First-principles data

Compound; Space group; Case; Method; Remark; Result
amorphous Al2O3 surface with an OH density of 7.2 nm⁻²; -; "reaction O-H* + MoCl5 → O-MoCl4* + HCl at a full inhibitor layer of butylsilane (bound by SiH3(nBu) + H* → SiC4H11* + H2; 2.7 per nm²), less one molecule per cell,, 1.11 nm² supercell"; rev-vdW-DF2//r2SCAN+rVV10; "not checked against measurements; one patch of a glass that a learned potential made; the slab has a lower form"; "ETS relative to the separated reactants -0.11 eV; activation barrier relative to the adsorbed state 1.03 eV; ΔETS = ETS(with inhibitor) − ETS(without inhibitor), best site on each surface 0.90 eV; reaction energy from the separated reactants to the adsorbed products -0.54 eV; ΔE, separated reactants → separated products -0.44 eV"
diamond cubic Si; Fd-3m; interstitial Tc, net spin 1 μB at charge 0 and 2 μB at charge -1; DFT-HSE06; such values missed their lab check; "FWHM at 0 K of the luminescence from electron capture by a centre of charge 0 0.05 eV; PL FWHM (0 K, hole capture, initial charge -1) 0.05 eV"
scission of surface-bound Si(CH3)3(OH) into surface-bound Si(CH3)3 and OH on Mo(110); -; -; harmonic transition-state theory on r2SCAN+rVV10//rev-vdW-DF2; the same calculation in rev-vdW-DF2 missed its lab check on barriers; "log10 of the forward rate constant in s⁻¹ at 200 °C 6.4; log10 of the forward rate constant in s⁻¹ at 300 °C 7.1; log10 of the forward rate constant in s⁻¹ at 400 °C 7.7; log10(k_rev/s⁻¹) at 300 °C, per site at unit coverages 0.8; common logarithm of the reaction probability per molecule striking the surface from the gas at 300 °C -0.2"
wurtzite GaN; P63mc; interstitial Fe, charge +1, spin 3/2, about C3v symmetry, nucleus: Ga with 4 N at 1.94 to 1.95 Å, 4.04 Å from the atom with the most spin, mean of 3 alike; PBEsol on HSE06 geometries; -; "⁶⁹Ga quadrupole coupling constant 6.80 MHz; atomic spin population (Voronoi partitioning) 0.013 electrons"
CH2C(CH)O* → CH2C(C)O* + H* on Rh(111); -; -; rev-vdW-DF2; -; "C–H distance in the transition state, breaking bond 1.55 Å; magnitude of the imaginary frequency at the transition state in the rigid-slab approximation 688 cm⁻¹; q_Bader(ads) at the TS -0.43 e; E_ZPE(TS) − E_ZPE(IS) -0.15 eV"
one Sc atom on free-standing monolayer graphene with a single-hexagon pore of six missing atoms; -; -; HSE06+rVV10 on r2SCAN+rVV10 geometries; the same calculation in r2SCAN+rVV10 missed its lab check; "binding energy at the global-minimum site with respect to the free atom, positive if bound 8.88 eV; energy of the lowest-energy site referenced to the adatom on the pristine sheet -7.68 eV"
HfZrO4; Pc; Al on Hf's site next to interstitial H, polar orthorhombic phase, Hf and Zr in alternate (001) planes, charge -2, atom: Zr with 1 H at 1.97 Å and 7 O at 2.04 to 2.39 Å, 2.0 Å from the defect; r2SCAN ΔSCF; such values missed their lab check, which had only other elements; "EB(Zr 3d) − EB(Zr 3d, perfect crystal) -0.61 eV; initial-state contribution to the Zr 3d core-level shift relative to the perfect crystal -0.43 eV; final-state contribution to the Zr 3d core-level shift relative to the perfect crystal -0.18 eV"
reaction Mo((CH3)3CN)2(N(CH3)2)2(g) + Si2Cl6(g) + 4 H2(g) → MoSi2(s) + 2 CH3C(CH2)CH3(g) + 2 CH3NCH2(g) + 6 HCl(g) + 2 NH3(g); -; -; rev-vdW-DF2; this method missed its lab check, putting depositions too far uphill; "reaction energy from total electronic energies 5.22 eV; Gibbs free energy change at 200 °C for gaseous reactants and products each at 1 bar 0.51 eV; Gibbs free energy change at 300 °C for gaseous reactants and products each at 1 bar -0.43 eV; Gibbs free energy change at 400 °C for gaseous reactants and products each at 1 bar -1.37 eV"
W_Al at the Σ3 (112)[1-10] STGB in CsCl-type RhAl; -; solute at the Al site with the most free volume, 1 atom per 0.87 nm²; DFT-r2SCAN; not checked against measurements; impurity segregation energy with respect to a substitutional lattice site in bulk RhAl (negative if bound) -0.91 eV
V_O near the a-HfO2/a-InGa3Zn2O8 interface; -; 6.3 angstroms inside the InGa3Zn2O8 (amorphous) from interface 1; DFT-r2SCAN; "one site in one model; a metastable level in HSE06; the glass itself may hold the carrier; the same calculation in HSE06 missed its lab check"; thermodynamic transition level ε(+1/0) relative to the valence band maximum of amorphous InGa3Zn2O8 0.59 eV
4H-carborundum; P63mc; carbon–phosphorus complex (C_i–P_Si), 4H polytype, charge +1, spin 1, on the hexagonal site of Si, about Cs symmetry, nucleus: C with 1 P at 1.82 Å and 3 Si at 1.92 to 1.94 Å, 3.3 Å from the atom with the most spin, mean of 2 alike; DFT-HSE06; -; "isotropic HFCC for ¹³C 15.5 MHz; b(¹³C) (where A∥ = a + 2b) 1.76 MHz; atomic spin population (Voronoi partitioning) 0.032 electrons; s-orbital spin population in the atom's PAW sphere 0.004 electrons; atomic p spin population ρp (PAW sphere) 0.015 electrons"
low-density a-InGaZnO4 (ρ = 5.24 g/cm³); -; "Ga atom (bonded to 4 O; 3.50 Å from the defect) at an O vacancy holding one H (charge -1; as H on metal; the missing O was bonded to 2 Ga and 1 Zn; nearest metals Ga at 1.8 Å, Ga at 1.9 Å, Zn at 2.4 Å, Zn at 3.1 Å and Zn at 3.3 Å)"; LAK on r2SCAN geometries; "such values missed their lab check; a learned potential made the glass; metals trap two of the electrons, and in HSE06 such forms are almost never as stable as charge +1"; ⁷¹Ga NMR quadrupolar coupling parameter C_Q -8.8 MHz